* silicon-III, +1.2% axial strain in the [111] direction: r²SCAN unit-cell edge length a 6.660 Å, D_calc 2.526 g cm⁻³, ⟨d_NN⟩ 2.319 Å, shortest Si–neighbor distance in the first coordination shell 2.318 Å, distance from Si to its farthest first-shell neighbor 2.405 Å, average lateral strain -0.215 % [measured: Si (Si-III (gamma), cubic, Ia-3): density = 2.559 g/cm³ (metastable, after pressure release); unstrained Si (dense form, cubic, Ia-3): a = 6.64 Å]